Computed values

1. ordered In₀.₂₅Ga₀.₂₅Al₀.₅ (Pm): GGA-PBEsol average distance between Ga and its 12 nearest neighbours 3.073 angstrom, average distance between In and its 12 nearest neighbours 3.043 angstrom
2. InGa3Al4 (Pm): GGA-PBEsol average distance between Ga and its 12 nearest neighbours 2.931 angstrom, average distance between In and its 12 nearest neighbours 3.019 angstrom